Computed values

InGa<sub>2</sub>AlAs<sub>4</sub> (space group Amm2, orthorhombic), -3% strain along the [100] axis, no transverse cell relaxation by LDA (remark: doubtful: the gap is so narrow that the bands may be crossed or inverted) -> theoretical band gap 0.1 eV
Sc<sub>2</sub>PC (space group R-3m, rhombohedral) by MACE-MPA-0 (machine-learned potential) -> formation energy -0.9 eV per atom
Ag<sub>2</sub>Pd<sub>3</sub>Zn (space group P4/mmm, tetragonal) by GGA-PBEsol -> elastic constant C33 178.0 GPa, elastic constant C44 89.02 GPa, Poisson's ratio (Hill average) 0.363, longitudinal speed of sound in a polycrystal 4.459 km/s, transverse speed of sound in a polycrystal 2.066 km/s, elastic Debye temperature 281.3 K
TiNb<sub>2</sub>CN<sub>2</sub> (space group Cm, monoclinic) by r²SCAN -> formation energy -1.0 eV per atom